First-principles data

An O atom (bonded to 2 Ga and 1 Zn; 1.69 Å from the defect) at an O vacancy (charge +2; the missing O was bonded to 2 Ga and 1 Zn; nearest metals Ga at 2.0 Å, Ga at 2.4 Å, Zn at 2.9 Å, Ga at 3.0 Å and Zn at 3.7 Å) in amorphous gallium-zinc oxide (2:1 Ga:Zn) was studied in r2SCAN (remark: not checked against measurements; a learned potential made the glass; includes a lasting rearrangement of the glass; without the cell's charged background, about 0.2 eV higher per unit of positive charge; with the core hole its sign may differ), where its O 1s BE shift (initial state only) vs. mean O BE of the defect-free film equals 0.28 eV and its O 1s BE shift (initial state only, same atom, defective minus pristine) equals 0.39 eV.